Calculated properties

Within DFT-LDA, a Ge dopant on a Si site (GeSi) (next to 6 Ni, 1 Pt and 6 Si) in PtNi3Si4 (space group R3, no. 146) (with 6.25% germanium) is found to have an electronic density of states near the Fermi level (within about 0.4 eV) of 0.377 states/eV per atom.